| compound | symmetry | theory | result |
|---|---|---|---|
| C14H12CoN4O5 | C2/m | r²SCAN+rVV10 | electric field gradient (EFG) Vzz at cobalt nuclei 9.87 ×10²¹ V/m²; EFG asymmetry parameter η at the Co site 0.95; unsigned quadrupole coupling constant (QCC) of Co 100 MHz; Co NQR frequency ν_NQR (highest line) 19.4 MHz |
| tetragonal MnPt4Cu3 | I4/mmm, no. 139 | DFT-r2SCAN | electric field gradient (EFG) Vzz at manganese nuclei -1.51 ×10²¹ V/m²; EFG asymmetry parameter η at the Mn site 0.06; unsigned quadrupole coupling constant (QCC) of Mn 12.1 MHz; Mn NQR frequency ν_NQR (highest line) 3.62 MHz |
| tetragonal ZrSiSb | P4/nmm, no. 129 | DFT-r2SCAN | electric field gradient (EFG) Vzz at antimony nuclei 6.77 ×10²¹ V/m²; EFG asymmetry parameter η at the Sb site 0.00; unsigned quadrupole coupling constant (QCC) of Sb 88.9 MHz; Sb NQR frequency ν_NQR (highest line) 26.7 MHz |
| hexagonal Ta3InC2 | P6_3/mmc, no. 194 | DFT-r2SCAN | electric field gradient (EFG) Vzz at indium nuclei -18.9 ×10²¹ V/m²; EFG asymmetry parameter η at the In site 0.00; unsigned quadrupole coupling constant (QCC) of In 353 MHz; In NQR frequency ν_NQR (highest line) 58.8 MHz; electric field gradient (EFG) Vzz at carbon nuclei -0.13 ×10²¹ V/m²; EFG asymmetry parameter η at the C site 0.00 |